BaGa2GeSe6 (space group P1), electrons
functional: r²SCAN+SOC
Seebeck coefficient at 900 K and a carrier concentration of 1e+18 cm⁻³: -716 μV K⁻¹
Seebeck coefficient at 900 K and a carrier concentration of 1e+19 cm⁻³: -518 μV K⁻¹
Seebeck coefficient at 900 K and a carrier concentration of 1e+20 cm⁻³: -320 μV K⁻¹
Seebeck coefficient at 900 K and a carrier concentration of 1e+21 cm⁻³: -125 μV K⁻¹